Simulation summary

Within binary-encounter-Bethe (BEB) theory on Hartree-Fock orbitals with an ωB97M-V threshold, gaseous TaCpCl4 (name: tetrachloro(cyclopentadienyl)tantalum) (remark: not checked against measurements; Hartree-Fock's electronic state may differ from DFT's) is found to have a peak total electron-impact ionization cross section of 25.9 Å² and an electron energy at the peak of the ionization cross section of 73 eV.
Within LAK on r2SCAN geometries, an H atom (neighbours Zn at 2.04 Å (which has 5 O), Ga at 2.14 Å (5 O); nearest O at 2.18 and 2.36 Å) with the most spin in its sphere at interstitial H (charge 0; as H on metal; nearest metals Zn at 2.0 Å, Ga at 2.1 Å, Ga at 2.6 Å, Ga at 2.9 Å and Ga at 3.2 Å) in amorphous In-Ga-Zn oxide (In:Ga:Zn = 1:4:1) (remark: a learned potential made the glass; this form is never the stable one in HSE06) is found to have a net s spin on the atom (in its PAW sphere) of 0.299 electrons.
Within DFT (LDA), Ga-substituted wurtzite Al₀.₇₅Sc₀.₂₅N (16.7% cation-site substitution) ((0001) growth plane, -2% biaxial strain, one quasi-random Al₂₈Sc₁₂Ga₈N₄₈ simulation cell, free of domain walls) (remark: not checked against measurements) is found to have a piezoelectric constant e33 of 1.58 C/m², a piezoelectric constant e31 of -0.78 C/m², a piezoelectric constant e15 of -0.45 C/m² and a piezoelectric constant e31,f of a clamped film of -1.50 C/m².
the gas-phase dissociation WOCl4(NCMe)⁻ (in loosely held pieces) → WCl4(NCMe)⁻ + O (NCMe: acetonitrile) was studied in ωB97M-V//ωB97X-D3(BJ) (remark: not checked against measurements), where its dissociation energy at 0 K equals 7.20 eV.
A Zn atom (bonded to 4 O; 3.55 Å from the defect) at an O vacancy holding one H (charge +1; as H on metal; the missing O was bonded to 2 In and 2 Zn; nearest metals Zn at 2.0 Å, Zn at 2.1 Å, In at 2.1 Å, In at 2.4 Å and Zn at 3.4 Å) in amorphous indium zinc oxide with an atomic In:Zn ratio of 1:2 was studied in HSE06 on r2SCAN geometries (remark: such values missed their lab check; a learned potential made the glass; the sign means little, as η is near 1), where its quadrupole coupling C_Q of ⁶⁷Zn equals 20.2 MHz.
polar o-HfO₂ co-doped on the cation sublattice with La (12.5%) and Ta (12.5%) (no applied stress, one SQS realization with cell contents Hf₂₄La₄Ta₄O₆₄) was studied in r2SCAN+rVV10 (remark: the polar phase is strongly distorted), where its mean Born effective charge of La equals 4.28 e, its mean Born effective charge of Hf equals 5.26 e, its mean Born effective charge of Ta equals 6.13 e and its mean Born effective charge of O equals -2.62 e.
CH₂CHCCH₂ adsorbed on the Rh (211) facet was studied in rev-vdW-DF2 (remark: this method missed its lab check), where its formation energy (against CH4(g) and H2(g)) equals 2.92 eV.
An O atom (bonded to 1 In, 1 Ga and 2 Zn; 3.85 Å from the defect) at interstitial H (charge -1; as H on metal; nearest metals In at 2.0 Å, In at 2.1 Å, In at 2.3 Å, Zn at 2.8 Å and Ga at 3.4 Å) in In-Ga-Zn oxide (amorphous, 5:1:3 metal atomic ratio) was studied in DFT (r2SCAN) (remark: such values missed their lab check; a learned potential made the glass; usually not the lowest form at this charge), where its quadrupole coupling C_Q of ¹⁷O equals 1.95 MHz and its field-gradient asymmetry η equals 0.78.
N in place of one Si atom 4.9 Å below the Ni/Si-terminated NiSi(111) surface (axes b < a < c) was studied in rev-vdW-DF2 (remark: this method missed its lab check on pure metals), where its substitution energy (N taken from gaseous NH3 minus 3/2 H2, Si returned to solid Si) equals 3.84 eV.
Within rev-vdW-DF2, the elementary step HCOOH* + I* → HCOO* + HI* on Mo(110) is found to have a O-H distance in the transition state (breaking bond) of 1.78 Å, a H-I distance in the transition state (forming bond) of 1.73 Å, a magnitude of the transition state's imaginary frequency (rigid slab) of 216 cm-1, a net Bader charge on the adsorbate in the transition state of -1.33 e and a zero-point correction to the forward barrier of -0.16 eV.
An Al atom occupying a Hf lattice site in ordered Hf₀.₅Zr₀.₅O₂ (space group Pc) (polar orthorhombic phase, Hf and Zr in alternate (001) planes, charge 0, spin 1/2, about C1 symmetry, nucleus: Hf with 7 O at 2.04 to 2.27 Å, 3.73 Å from the atom with the most spin) was studied in PBEsol on HSE06 geometries (remark: a lower, rearranged state exists), where its net spin on the atom (in its Voronoi cell) equals -0.001 electrons.
Within RPBE//rev-vdW-DF2, O/Cu(111) adlayer system with atomic O (lateral cell area: 0.9 nm²) (remark: the surface itself rearranges) is found to have a mean formation energy per adsorbate (5.5 per nm², against O2(g)) of -1.24 eV and a mean formation energy per adsorbate (6.7 per nm², against O2(g)) of -1.22 eV.
an unsupported w-GaN(101̄0) film (P6_3mc, 8 cation layers) (clean surface) was studied in r2SCAN+rVV10 (remark: not checked against measurements), where its effective coordination number in cation layer 1 (counted from the surface, mean of both faces) equals 3.4, its effective coordination number in cation layer 2 (counted from the surface, mean of both faces) equals 4.0, its effective coordination number in cation layer 3 (counted from the surface, mean of both faces) equals 4.0 and its effective coordination number in cation layer 4 (counted from the surface, mean of both faces) equals 4.0.
S adatom on CsCl-type NiAl(110), one per surface cell (surface cell area 93 Å²) was studied in DFT (r2SCAN), where its mean Al-S bond length between added atoms and the substrate equals 2.43 Å and its mean Ni-S bond length between added atoms and the substrate equals 2.24 Å.
Within HSE06 ΔSCF on r2SCAN+rVV10 geometries, a C atom (in C6H18HfN3; bonded to 3 H and N; one of 6 alike) of the adsorbed product of the step Hf(NMe2)4 → Hf(NMe2)3* + NMe2* on clean anatase TiO₂(101) (surface coverage 0.86 nm⁻²) (remark: its lab check passed, but had no case like this; the product may have lower forms) is found to have a core-level C 1s binding energy (from the vacuum level of the adsorbate-free surface, calibrated to one measured line) of 290.77 eV.
A Mg atom occupying a Be lattice site in wurtzite BeO was studied in DD-RSH-CAM (remark: this charge state isn't settled), where its distance from the Mg atom to its nearest neighbour, O (charge -2) equals 1.86 Å and its displacement of the Mg atom from the lattice site (charge -2) equals 0.16 Å.
Within HISS, a C dangling bond (three Si back bonds) near the interface of SiO₂ with the polar faces of 4H-SiC (0.8 Å into the 4H-SiC from interface 2, the C face, (000-1), of 4H-SiC against SiO2, total charge -1, reaction: C-H + H in a bond of the channel → bare C + H2) (remark: one path at one site in one model; the bonds that change differ from those named; an end point may not be fully relaxed; more than one step, with one saddle converged; the reactants have a lower arrangement; the same calculation in HSE06 missed its lab check) is found to have a forward barrier of 0.71 eV.
An interstitial Fe atom in 4H-SiC (total spin moment of 2 μB in the 0 charge state and 1 μB in the -1 charge state) was studied in hybrid DFT (HSE06) (remark: such values missed their lab check), where its emission width at 0 K (hole capture at charge -1) equals 0.34 eV.
N on O's site in free-standing monolayer BiOCl was studied in r2SCAN+rVV10 (remark: such values missed their lab check), where its transition level above valence band (+2/-1) equals 0.57 eV, its transition level below conduction band (+2/-1) equals 2.63 eV and its transition level relative to the vacuum level (+2/-1) equals -7.14 eV.
Within transition-state theory on optB88-vdW//r2SCAN+rVV10, trimethylaluminium adsorbed on a full inhibitor layer of aniline (bound by aniline → C6H6N* + ½ H2; 2.0 per nm²), less one molecule per cell, on clean (110) surface of tungsten (slab cell with a surface area of 1.48 nm²) (remark: not checked against measurements; with estimated vibrations) is found to have a Arrhenius activation energy of molecular desorption (250 °C) of 1.85 eV, a log10 of the rate constant of molecular desorption in s⁻¹ (150 °C) of -2.7, a log10 of the rate constant of molecular desorption in s⁻¹ (250 °C) of 1.5 and a log10 of the rate constant of molecular desorption in s⁻¹ (350 °C) of 4.3.
Within r2SCAN+rVV10, Al substituting for Ti at the coincidence interface of C54 TiSi2(001) with two sheets of graphene (most stable site, one solute atom per 0.59 nm², matched at 1:4 surface cells, rotated by 0.1°, graphene strained by -2.8% and -3.4%, with a the shortest axis and c the longest) (remark: an idealized interface, with no sites tried inside the graphene) is found to have a shortest Al-Si distance from the solute of 2.54 Å, a shortest Al-Ti distance from the solute of 2.70 Å, a shortest Al-C distance from the solute of 3.47 Å, a Bader charge of the Al solute of 1.36 e and a Voronoi volume of the Al solute of 17.7 Å³.
Within HSE06-D3(BJ)//r2SCAN+rVV10, the etch step (*Ge)2(*SiH)SiH + H2O2(g) → (*Ge)2SiH(OH) + *SiH(OH) (H2O2 breaking the Si-Si dimer bond; Ge in place of two of the site's Si neighbours) on Si(100)-(2×1) slab fully H-capped at the dimers, one H per dimer atom (A = 1.18 nm² per surface cell) (remark: not checked against measurements) is found to have an adsorption energy before reaction (negative if bound) of -0.21 eV and a reaction energy (from the separated reactants to the product, at the best site found) of -5.19 eV.
Within HSE06 on r2SCAN+rVV10 geometries, (Al, Ta) co-doped monoclinic Hf₀.₅Zr₀.₅O₂ (P21/c) with 12.5% Al and 12.5% Ta on the cation sites (no applied stress, one SQS realization with cell contents Hf₁₂Zr₁₂Al₄Ta₄O₆₄) (remark: not checked against measurements) is found to have an energy relative to the polar Pca21 phase of -66.8 meV per formula unit.
Within B2GP-PLYP-D3(BJ)//ωB97X-D3(BJ), gaseous ReF5 (name: rhenium pentafluoride) (remark: the singlet is spin-contaminated, so the true gap is probably about twice this) is found to have an electronic energy of the singlet relative to the triplet of 0.39 eV.